Computed values

Q: What does PBEsol give for As replacing Ge in tetragonal Au3Cu2Ge (P4/mmm) (1-in-4 replacement) (remark: doubtful)?
A: The ΔE_sub is 0.30 eV.

Task: estimate the r2SCAN+rVV10 result for Pb substituting for Bi in CsBiO2 (C2/c) (1 in 8).
Answer: net magnetic moment of the simulation cell (spin only) 1 μ_B and highest spin moment of any atom 0.181 μ_B

Q: What does r2SCAN give for Ta replacing vanadium in rhombohedral Zr2V3Cr (R-3m) (1-in-12 replacement)?
A: The ΔE_sub is 0.11 eV.

Q: What does optB88-vdW give for the neutral Se vacancy (site 5 of 5) in monoclinic NbW3S3Se5 (Cm) (24 atoms per supercell)?
A: The near-Fermi-level density of states (DOS, window half-width ≈ 0.4 eV) is 0.198 states/eV per atom.

Task: estimate the PBEsol result for a thin film exposing the (110) face of YInBi2 (around 9 Å in thickness).
Answer: electron work function 3.83 eV

Q: What does r2SCAN give for Hf replacing Nb in cubic NbRhNi4 (F-43m) (1-in-4 replacement)?
A: The ΔE_sub is -0.86 eV.

Task: estimate the MS2 result for a neutral P-on-As antisite defect in orthorhombic Ga4P3As (P2221) (32-site supercell, all Δμ = 0 relative to the elemental phases) (remark: doubtful: it includes the strain energy of another functional's geometry).
Answer: ΔEf -0.20 eV

Q: What does r2SCAN+rVV10 give for the neutral Mo vacancy in monoclinic SnMoSe4 (Cm) (36-site supercell, all Δμ = 0 relative to the elemental phases)?
A: The ΔEf is 2.48 eV.

Task: estimate the PET-OMat-S (machine-learned potential) result for Zn substituting for Mn (next to 2 Ir and 10 Mn) in Mn5Ir (P-62m) (1 in 30).
Answer: ΔE_sub 0.57 eV

Q: What does PET-OMAD-S (machine-learned potential) give for La2CuSi2 (C2/m)?
A: The formation energy per atom is -0.70 eV atom⁻¹.

Task: estimate the HSE06 result for InAl3P3As (Pmm2).
Answer: theoretical largest spacing between adjacent energy levels near the Fermi level 2.053 eV and theoretical E_LUMO − E_HOMO 2.053 eV

Task: estimate the N12 result for V8Sn (I4/mmm).
Answer: near-Fermi-level density of states (DOS, window half-width ≈ 0.2 eV) 1.266 states/eV per atom

Task: estimate the r2SCAN result for trigonal BaInBi (P3m1).
Answer: reciprocal of the direction-averaged inverse hole effective mass 0.213 mₑ

Q: What does r2SCAN give for a (100)-oriented surface of tetragonal MnFeAl2 (I-4m2) (film 7.2 angstroms in thickness) (remark: doubtful: it includes the strain energy of another functional's geometry)?
A: The surface energy σ is 1.92 J/m².

Q: What does HSE06 give for a (110)-oriented surface of cubic Sc2IrCo (Fm-3m) (film 4.4 angstroms in thickness)?
A: The magnetic moment per atom is 0.43 μ_B/atom.

Task: estimate the rev-vdW-DF2 result for the neutral Hf vacancy in hexagonal HfFePd6 (P63/mmc) (32-site supercell, all Δμ = 0 relative to the elemental phases) (remark: doubtful: it includes the strain energy of another functional's geometry).
Answer: ΔEf 4.55 eV

Q: What does r2SCAN give for a (101)-oriented surface of tetragonal Nb4VMn5 (P4/mmm) (film 8.8 angstroms in thickness)?
A: The near-Fermi-level density of states (DOS, window half-width ≈ 0.2 eV) is 0.700 states/eV per atom.

Q: What does r2SCAN give for a (11-20)-oriented surface of rhombohedral BaSrSeTe (R3m) (film 11.6 angstroms in thickness)?
A: The average nearest-neighbor distance ⟨dNN⟩ is 3.169 angstrom, the vertical distance between the film's topmost and bottommost nuclei is 9.741 angstrom and the min. internuclear distance is 3.046 angstrom.

Q: What does r2SCAN give for a two-dimensional structure of MoTlOCl4?
A: The VBM depth below vacuum is 6.56 eV.

Q: What does PBEsol give for hexagonal TiPtAl (P63/mmc)?
A: The near-Fermi-level density of states (DOS, window half-width ≈ 0.4 eV) is 0.730 states/eV per atom.

Task: estimate the optPBE-vdW result for the (0001) surface of NpI3 (P63/m) (9.1 Å film) (remark: not the ground state).
Answer: magnetic moment per atom 1.00 μ_B/atom

Q: What does r2SCAN give for Cd replacing B in hexagonal lithium borocarbide (LiBC) (P63/mmc) (1-in-18 replacement)?
A: The a-axis length is 2.787 angstrom.

Q: What does HSE06+D3(BJ) give for monoclinic VSn3S3Se5 (Pm) (remark: doubtful: it includes the strain energy of another functional's geometry)?
A: The formation energy per atom is -0.50 eV atom⁻¹.

Task: estimate the r2SCAN result for neutral O in an interstitial position in trigonal Ti4CSb2P (P-3m1) (32-site supercell, all Δμ = 0 relative to the elemental phases).
Answer: ΔEf -1.16 eV

Q: What does HSE06 give for a thin film exposing the (100) face of NbPd8 (approx. thickness: 8 Å, orientation: {110} (parent cubic basis))?
A: The electron work function is 4.70 eV.

Q: What does PBEsol give for the neutral O vacancy (next to 3 Mo) in hexagonal Ni2Mo3O8 (P63mc) (26 atoms per supercell)?
A: The net magnetic moment of the simulation cell (spin only) is 8 μ_B and the highest spin moment of any atom is 1.493 μ_B.

Q: What does PBEsol+DMFT give for Cr substituting for Ca (10-fold site) in Ca3SiO (Imma) (16.7% Cr)?
A: The largest long-lived d-shell local moment in the paramagnetic state is 4.349 μ_B and the maximum instantaneous local moment of a d shell is 4.434 μ_B.

Q: What does PBEsol give for rhombohedral Na2LiMoO3F3 (R3) (remark: doubtful: the cell and its end members may not have kept one structure)?
A: The mixing energy relative to Na3MoO3F3 and Li3MoO3F3 in the R3 structure is 8.640 meV per atom.

Task: estimate the HISS+SOC result for orthorhombic AgBiSF2 (Cmcm).
Answer: effective mass of electrons 0.85 mₑ

Experimentally, InSb (F-43m) has a = 6.48 Å (300 K).
Q: What does PBEsol give for indium(III) antimonide (InSb)?
A: The a-axis length is 6.524 angstrom.

Task: estimate the PET-OMat-S (machine-learned potential) result for Ni replacing Pt in A15 Ti3Pt (1-in-8 replacement).
Answer: ΔE_sub 1.94 eV

Task: estimate the PBEsol result for hexagonal Sr3PtGa3Ge2 (P-62m).
Answer: C44 52.95 GPa, Poisson's ratio (Hill) 0.260, longitudinal sound speed in the polycrystalline material 3.913 km s⁻¹, transverse elastic wave velocity in the polycrystal 2.229 km s⁻¹ and Debye temperature from elastic constants 262.8 K